{"compound": "WF6 on hydroxylated wz-ZnO(0001) with 5.6 nm⁻² bridging OH", "system": "undissociated, 0.92 molecules/nm²", "method": "ωB97M-V//r2SCAN+rVV10", "remark": "not checked against measurements; the slab has an unscreened polarization field; a bond of the surface opens", "adsorption energy (negative if bound) [eV]": -3.18}
{"compound": "H2 adsorption complex on O-terminated TiN(111), with the O overlayer continuing the N sublattice at 1 ML and one third of its atoms bonded to H", "system": "undissociated, 1.08 molecules/nm²", "method": "r2SCAN+rVV10", "remark": "not checked against measurements; an idealized termination", "adsorption energy (negative if bound) [eV]": -0.08}
{"compound": "trifluoroacetylacetone (enol) adsorbed on amorphous HfO2 with 6.7 OH per nm²", "system": "undissociated, 0.84 molecules/nm²", "method": "rev-vdW-DF2//r2SCAN+rVV10", "remark": "not checked against measurements; one small patch, and a learned potential made the glass; at best metastable, as a reacted form is lower in r2SCAN+rVV10", "adsorption energy (negative if bound) [eV]": -1.03}
{"compound": "CH3 adsorbed on Si-terminated tetragonal MoSi2(112)", "method": "r2SCAN+rVV10//rev-vdW-DF2", "remark": "the same calculation in rev-vdW-DF2 missed its lab check", "adsorption energy (negative if bound) [eV]": -2.80, "formation energy (against CH4(g) and H2(g)) [eV]": -0.45}